DFT results

r2SCAN gives Al<sub>2</sub>CaSe<sub>4</sub> (Cccm, No. 66) an electronic dielectric permittivity ε<sub>el</sub> (r2SCAN meta-GGA) of 5.29.
r2SCAN gives Cl<sub>6</sub>Fr<sub>2</sub>Hf (Fm-3m, No. 225) an electronic dielectric permittivity ε<sub>el</sub> (r2SCAN meta-GGA) of 2.76.
r2SCAN predicts that AgAlSiTe<sub>4</sub> (I-4, No. 82) has an electronic dielectric permittivity ε<sub>el</sub> (r2SCAN meta-GGA) of 8.69.
r2SCAN predicts that InO(OH) (indium oxyhydroxide) (Pmn2<sub>1</sub>, No. 31) has an electronic dielectric permittivity ε<sub>el</sub> (r2SCAN meta-GGA) of 3.91.